Computed values

Q: What does rev-vdW-DF2 give for splitting of chemisorbed AlF$_{2}$I into adsorbed AlF$_{2}$ and an iodine adatom on Al-terminated Al$_{3}$Ti(110) (remark: this method puts whole depositions too far uphill)?
A: The reaction energy with each species adsorbed separately is 0.23 eV.

Task: estimate the r2SCAN+rVV10//rev-vdW-DF2 result for CH$_{3}$CH$_{2}$CH$_{2}$CH$_{2}$(ads) → CH$_{3}$CH$_{2}$CH$_{2}$CH(ads) + H(ads) on the Co(0001) surface (remark: not checked against measurements).
Answer: reaction energy with each species adsorbed separately 0.20 eV

Task: estimate the r2SCAN+rVV10 result for the reaction N-H* + MoCl5 → N-MoCl4* + HCl at a full inhibitor layer of 2,2,6,6-tetramethyl-3,5-heptanedione (enol) (bound by Hthd + NH2* → C11H19O2* + NH3; 1.7 per nm²) on a-Si$_{3}$N$_{4}$ slab terminated by NH$_{2}$ (4.3 nm⁻²) and NH (4.3 nm⁻²) (simulation cell cross-section 1.16 nm²) (remark: not checked against measurements; its edge-sharing tetrahedra may be unusually reactive; one patch of a glass that a learned potential made; the slab has a lower form).
Answer: ΔE$_{r}$ for non-interacting reactants going to non-interacting products 0.97 eV

Q: What does RPBE//rev-vdW-DF2 give for the reaction CH2OH* → CHOH* + H* on Rh(211) (remark: not checked against measurements)?
A: The reaction energy with each species adsorbed separately is -0.38 eV.

Task: estimate the optB88-vdW//rev-vdW-DF2 result for the reaction CH3OH* → CH3* + OH* on Ru(0001) precovered with 1.9 (EtCp) per nm² (cell cross-section 1.59 nm^2) (remark: not checked against measurements).
Answer: reaction energy with each species adsorbed separately -0.71 eV

Task: estimate the RPBE//r2SCAN+rVV10 result for the etch step *WO2 + *O → WO3(g) (the W is an adatom, and takes O from the terrace) on W(110) + 8.0 O nm⁻² (terrace) (1.13 nm^2 surface supercell) (remark: not checked against measurements).
Answer: E$_{rxn}$ to the isolated products 3.76 eV, reaction energy excluding product desorption 0.08 eV, desorption energy of the gaseous reaction product 3.68 eV, ΔE$_{rxn}$ with the product adsorbed in its lowest-energy form found -0.31 eV and negative of the adsorption energy of the gaseous product in its most stable adsorbed form found 4.07 eV

Task: estimate the r2SCAN+rVV10//rev-vdW-DF2 result for the surface reaction SiI* + H* → HI* + Si* on the Si-terminated TaSi$_{2}$(10$\bar{1}$2) surface (remark: not checked against measurements).
Answer: reaction energy with each species adsorbed separately 1.57 eV

Q: What does rev-vdW-DF2 give for the reaction AlF3* → AlF2* + F* on Al-terminated Al3Ta(110) (remark: this method puts whole depositions too far uphill)?
A: The reaction energy with each species adsorbed separately is 0.81 eV.

Task: estimate the optB88-vdW//rev-vdW-DF2 result for the reaction iPr-amd* → CH3CH(CH3)NC(CH2)NCH(CH3)CH3* + H* on Si-terminated CoSi2(111) (iPr-amd: N,N'-diisopropylacetamidinate) (remark: not checked against measurements).
Answer: reaction energy with each species adsorbed separately 0.18 eV

Task: estimate the RPBE//rev-vdW-DF2 result for the reaction CNH* → NH* + C* on Si-terminated PtSi(011) (axes b < a < c) (remark: not checked against measurements; the surface itself rearranges).
Answer: reaction energy with each species adsorbed separately 1.10 eV

Task: estimate the HSE06-D3(BJ)//r2SCAN+rVV10 result for the reaction O-H* + Ru(EtCp)(dmpd) → O-Ru(EtCp)* + Hdmpd (Ru(EtCp)(dmpd) = (2,4-dimethylpentadienyl)(ethylcyclopentadienyl)ruthenium) at a full inhibitor layer of acetic acid (bound by AcOH + OH* → C2H3O2* + H2O; 0.7 per nm²) on SiOCH model surface of methylated a-SiO$_{2}$ (2.8 Si-CH$_{3}$/nm², 1.4 OH/nm²) (simulation cell cross-section 1.45 nm²) (remark: not checked against measurements; one patch of a glass that a learned potential made; the slab may have a lower form).
Answer: reaction energy before product desorption, relative to the separated reactants 0.34 eV and ΔE$_{r}$ for non-interacting reactants going to non-interacting products 1.63 eV

Q: What does rev-vdW-DF2 give for the reaction Ta(NH2)Br2* → Ta(NH2)Br* + Br* on N-terminated ε-TaN(10-11) (remark: this method puts whole depositions too far uphill)?
A: The reaction energy with each species adsorbed separately is -0.61 eV.

Q: What does optB88-vdW//rev-vdW-DF2 give for CH$_{3}$CHCH$_{2}$* ⟶ CH$_{3}$CHCH* + H* at the Si-terminated (011) facet of IrSi (lattice constants b < a < c) (remark: not checked against measurements)?
A: The reaction energy with each species adsorbed separately is 0.32 eV.

Q: What does r2SCAN+rVV10//rev-vdW-DF2 give for the reaction CH2NH2* → CHNH2* + H* on Mo(110) (remark: not checked against measurements)?
A: The reaction energy with each species adsorbed separately is -0.40 eV.

Task: estimate the ωB97M-V//r2SCAN+rVV10 result for the reaction O-H* + SiMe3(NMe2) → O-SiMe3* + HNMe2 (SiMe3(NMe2) = (dimethylamino)trimethylsilane) on GaN(0001) slab in which three of every four top gallium atoms carry OH and the fourth carries H$_{2}$O (simulation cell cross-section 1.05 nm²) (remark: not checked against measurements; the polar slab has an unscreened field; the slab has a lower form).
Answer: reaction energy before product desorption, relative to the separated reactants -0.97 eV, ΔE$_{r}$ for non-interacting reactants going to non-interacting products -0.63 eV and reaction energy for desorption of the gaseous product 0.34 eV

Task: estimate the rev-vdW-DF2//r2SCAN+rVV10 result for the reaction SiH3Me → SiH2Me* + H* (SiH3Me = methylsilane) on bare (100)-oriented Si surface reconstructed into a p(2×2) pattern of tilted dimers (simulation cell cross-section 1.18 nm²) (remark: not checked against measurements).
Answer: reaction energy before product desorption, relative to the separated reactants -2.13 eV

Q: What does RPBE//rev-vdW-DF2 give for the dissociation of adsorbed SiCl$_{2}$OH into adsorbed SiCl$_{2}$ and OH on the Si-terminated Mo$_{3}$Si(110) surface (remark: not checked against measurements)?
A: The reaction energy with each species adsorbed separately is 0.30 eV.

Q: What does rev-vdW-DF2 on r2SCAN+rVV10 geometries give for the reaction Al-O + H2O → Al-OH + H-O of one molecule with one Al-O bond in Al$_{3}$O$_{3}$N with an amorphous structure (at one Al–O bond (1.74 Å) chosen for its low-lying transition state, where the attacked Al has 3 O and 1 N neighbors and the leaving O has 3 Al, at 117° and 126° to the bond) (remark: the same calculation in r2SCAN+rVV10 missed its lab check on reaction energies; a learned potential made the glass; other bonds change too; the search is unsure in glasses with a metal; the attacked bond doesn't fully break)?
A: The ΔE$_{rxn}$ (vs. free molecule + empty glass, negative = favourable) is 0.30 eV.

Task: estimate the r2SCAN+rVV10//rev-vdW-DF2 result for IrH(PF$_{3}$)$_{3}$(ads) → Ir(PF$_{3}$)$_{3}$(ads) + H(ads) on the Ir(111) surface (remark: this method puts whole depositions too far uphill).
Answer: reaction energy with each species adsorbed separately -0.26 eV

Q: What does RPBE//rev-vdW-DF2 give for the decomposition of adsorbed cyclo[CH(SiH$_{2}$)CHCHCHCH] to surface-bound cyclopentadienyl and SiH$_{2}$ on the silicon-terminated (10$\bar{1}$1) face of hexagonal MoSi$_{2}$ (remark: not checked against measurements)?
A: The reaction energy with each species adsorbed separately is 0.10 eV.

Q: What does r2SCAN+rVV10 give for the reaction O-H* + HfCpCl3 → O-Hf(C5H5)Cl2* + HCl (HfCpCl3 = trichloro(cyclopentadienyl)hafnium) at a full inhibitor layer of (dimethylamino)trimethylsilane (bound by SiMe3(NMe2) + H* → SiC3H9* + C2H7N; 2.5 per nm²) on a-HfO$_{2}$ (6.7 OH/nm²) (simulation cell cross-section 1.19 nm²) (remark: not checked against measurements; one patch of a glass that a learned potential made)?
A: The ΔE$_{r}$ for non-interacting reactants going to non-interacting products is 0.13 eV.

Q: What does r2SCAN+rVV10 give for the etch step (*Ge)2GeCl2 + HCl(g) → (*Ge)GeCl3 + *GeH (HCl breaking the Ge-Ge back bond; once the site has reacted with 1 HCl) on Ge(111) with one Cl bonded to every outermost Ge atom (1.25 nm^2 surface supercell) (remark: not checked against measurements; includes the strain of a crowded layer; other bonds change too; the product isn't quite the equation's)?
A: The reaction energy relative to the separated reactants is -0.02 eV.

Task: estimate the r2SCAN+rVV10 result for the reaction SiMe3(NMe2) → SiMe3* + NMe2* (SiMe3(NMe2) = (dimethylamino)trimethylsilane) on bare TiN(100) (1.16 nm² cell) (remark: not checked against measurements).
Answer: reaction energy before product desorption, relative to the separated reactants -0.57 eV

Q: What does optB88-vdW//r2SCAN+rVV10 give for the reaction OH* + Hacac → acac* + H2O (Hacac = acetylacetone (enol)) on disordered RuO2 layer on Ru(0001), with 3.8 OH per nm² (a model of ruthenium's native oxide) (1.57 nm² cell) (remark: not checked against measurements; its electronic state is in doubt; one patch of a glass that a learned potential made)?
A: The reaction energy before product desorption, relative to the separated reactants is -0.52 eV, the ΔE$_{r}$ for non-interacting reactants going to non-interacting products is -0.28 eV and the reaction energy for desorption of the gaseous product is 0.24 eV.

Q: What does r2SCAN+rVV10 give for the ligand transfer O* + CCl4 → O-CCl3* + Cl*, which hands Cl to a top Al atom (originally bonded to 3 O) on bare α-Al2O3(0001) (1.37 nm² cell) (remark: not checked against measurements; other bonds change too)?
A: The reaction energy relative to the separated reactants is -2.91 eV.

Task: estimate the r2SCAN+rVV10 result for the reaction Si-O + H2 → Si-H + H-O of one molecule with one Si-O bond in Si$_{2}$N$_{2}$O with an amorphous structure (attack on Si bonded to 1 O and 3 N, cleaving one typical 1.64 Å bond to O that bridges 2 Si at 157°) (remark: this method missed its lab check on reaction energies; a learned potential made the glass).
Answer: ΔE$_{rxn}$ (vs. free molecule + empty glass, negative = favourable) 1.82 eV

Task: estimate the optB88-vdW//rev-vdW-DF2 result for the reaction CHCHC* → C$_{2}$H$_{2}$* + C* on Al-terminated θ-CuAl$_{2}$(001) (remark: not checked against measurements).
Answer: reaction energy with each species adsorbed separately 0.52 eV

Task: estimate the r2SCAN+rVV10 result for the reaction SiHCl* → SiCl* + H* (decomposition of an adsorbed fragment; the group's H moves to a surface Ge atom that is bonded to its site) bridging neighbouring atoms of two dimers in one row (Ge and Ge) on otherwise clean 1 ML Ge/Si(001)-(2×1) (periodic surface cell, 2.36 nm²) (remark: not checked against measurements; a state with two lone dangling bonds may have a lower, spin-polarized form; the initial surface has a lower form).
Answer: energy of the products relative to the reactants 0.06 eV

Task: estimate the optB88-vdW//rev-vdW-DF2 result for splitting of chemisorbed SiBrCl$_{2}$ into adsorbed SiBrCl and a chlorine adatom on Si-terminated NbSi$_{2}$(10$\bar{1}$2) (remark: not checked against measurements).
Answer: reaction energy with each species adsorbed separately -0.25 eV

Q: What does r2SCAN+rVV10//rev-vdW-DF2 give for the reaction SiIOH* → SiOH* + I* on Si-terminated tetragonal WSi2(112) (remark: not checked against measurements)?
A: The reaction energy with each species adsorbed separately is -0.29 eV.

Task: estimate the optB88-vdW//r2SCAN+rVV10 result for the reaction [C4H10O3P]H* + MoO2Cl2 → [C4H10O3P]MoO2Cl* + HCl at a full inhibitor layer of butylphosphonic acid (bound by BuPO3H2 + OH* → PC4H10O3* + H2O; 4.5 per nm²) on hydroxylated m-ZrO$_{2}$($\bar{1}$11) surface (4.5 bridging OH/nm²) (simulation cell cross-section 1.33 nm²) (remark: not checked against measurements; a chelated product may be lower; the reference layer relaxed to a lower form; the separated products may be too high).
Answer: ΔE$_{r}$ for non-interacting reactants going to non-interacting products 0.18 eV

Task: estimate the optB88-vdW//rev-vdW-DF2 result for the reaction Al(C2H5)2(EtCp)* → Al(C2H5)2* + (EtCp)* on Al/Ni-terminated NiAl(110) (remark: this method puts whole depositions too far uphill; a bond is so stretched that an adsorbate may be little more than its pieces).
Answer: reaction energy with each species adsorbed separately -0.23 eV